First-principles data

## Sr4Mg3Ag [P4/mmm], (110) facet, 5.7 Å thin film
r2SCAN results
surface energy: 0.49 J/m2

## Pt3Cu5 [R-3m], Ga substituting for Pt, 1 in 12
r2SCAN results
lattice constant a: 5.373 Å
lattice constant c: 12.68 Å
mean distance from the doped site to its 12 nearest neighbours: 2.632 Å
change in volume per atom: -0.412 %

## Hg5S3Se2 [C2], (100) facet, 4.7 Å thin film
r2SCAN results
ionization energy: 5.98 eV

## LaY2Sc2, slab model of the (101) surface, thickness ≈ 12 Å, indices referred to the ordered cell
r2SCAN results
work function: 3.02 eV

## Cu3Al [P3m1], (11-20) facet, 4.0 Å thin film
HISS results
work function: 4.58 eV

## MgLa9Sn2 [P4/mmm], neutral La_{i}, 24 atoms per supercell
PBEsol results
density of states within about 0.4 eV of the Fermi level: 1.132 states/eV per atom

## Sc2Rh4TlAl [P4/mmm]
HSE06 results
calculated band gap: 0.00 eV

## MoVS2Se2 [P-6m2], neutral Se_{S}, 24 atoms per supercell
r2SCAN+rVV10 results
density of states within about 0.4 eV of the Fermi level: 0.292 states/eV per atom
spin polarisation near the Fermi level: -26.20 %
net spin moment of the cell: 3.843 μB
largest spin moment on one atom: 1.025 μB

## CuGa3P2Se2 [P-4m2], Si_{P}, with 25% silicon
TASK results
calculated widest gap near the Fermi level: 1.481 eV
calculated gap between filled and empty levels: 0.000 eV

## A15 V3Ge, Nb_{Ge}, substitution level 1/8
HSE06 results
density of states within about 0.4 eV of the Fermi level: 0.730 states/eV per atom

## Ba3Au [R-3m], (11-20) surface, 9.2 Å film
LDA results
surface energy: 0.68 J/m2

## SrInAlTe4 [P4/nbm], (100) surface, 4.1 Å film
PBEsol results
surface energy: 0.24 J/m2

## Nb2VW [P4/mmm], Mn_{V}, substitution level 1/8
PBEsol results
remark: not the ground state; doubtful
density of states within about 0.4 eV of the Fermi level: 1.114 states/eV per atom

## In2BiTe [R-3m], neutral Bi_{i}, 28-atom host supercell, chemical potentials taken from the elemental phases
PBEsol results
formation energy: 1.40 eV

## Nb4Co3 [P6/mmm]
SOGGA results
density of states within about 0.4 eV of the Fermi level: 1.072 states/eV per atom

## CoNi4Cu5 [C2/m]
EAM (force field) results
volume: 11.4 Å³/atom

## Ti3S4Se2 [P3m1], neutral S vacancy (site 1 of 4), 36-atom cell
HLE17 results
density of states within about 0.4 eV of the Fermi level: 0.504 states/eV per atom

## Ga8Se3S5 [P3m1]
DD-r2SCANH results
calculated widest gap near the Fermi level: 2.612 eV
calculated gap between filled and empty levels: 2.612 eV

## MoNiB2 [P21/m], neutral V_{Ni}, 32 atoms per supercell
HISS results
density of states within about 0.4 eV of the Fermi level: 0.203 states/eV per atom

## Ga2AsBi [I-42d], (110) surface, 14.9 Å film
HSE06 results
ionization energy: 4.68 eV

## ZrRhNiIn [F-43m], Cd_{In}, substitution level 1/8
r2SCAN+rVV10 results
density of states within about 0.4 eV of the Fermi level: 0.737 states/eV per atom

## NaMgSO4F [C2/c], neutral Mg-on-S antisite, 32-atom cell
HSE06 results
calculated widest gap near the Fermi level: 3.224 eV
calculated gap between filled and empty levels: 1.882 eV
net spin moment of the cell: 2 μB
largest spin moment on one atom: 0.704 μB

## Sr3Cu2Fe2As4 [P-3m1], neutral V_{Cu}, 33 atoms per supercell
PBEsol+DMFT results
largest lasting moment of a d shell in the paramagnet: 2.593 μB
largest instantaneous moment of a d shell: 2.797 μB

## brownmillerite-type Sr2MnGaO5, neutral Cu_{i}, 36 atoms per supercell
HSE06 results
density of states within about 0.4 eV of the Fermi level: 0.032 states/eV per atom
spin polarisation near the Fermi level: 100 %
net spin moment of the cell: 17 μB
largest spin moment on one atom: 3.769 μB

## Sc2Ag2C [R-3m]
r2SCAN results
formation energy: -0.39 eV/atom

## In2Si2O7 [Fd-3m], Co_{Si}, substitution level 1/8
HISS results
calculated gap between filled and empty levels: 3.610 eV
net spin moment of the cell: 1 μB
largest spin moment on one atom: 1.038 μB

## A15 Ti3Pt, Ca_{Pt}, substitution level 1/8
LDA results
density of states within about 0.4 eV of the Fermi level: 1.287 states/eV per atom

## YCuMo2O8 [P-1]
HSE06 results
median energy of the optical transitions: 6.422 eV

## InBi [P4/nmm], P_{Bi}, with 6.25% phosphorus
LDA results
density of states within about 0.4 eV of the Fermi level: 0.316 states/eV per atom

## Cs2CoS2F [P-3m1]
r2SCAN results
remark: doubtful
hole mass (harmonic mean over directions): 2.558 m_e

## CsAg3Se2 [C2/m], (100) facet, 7.6 Å thin film
PBEsol results
electron affinity: 3.24 eV

## BaVF6 [R-3m], (11-20) facet, 11.1 Å thin film
r2SCAN results
calculated band gap: 0.37 eV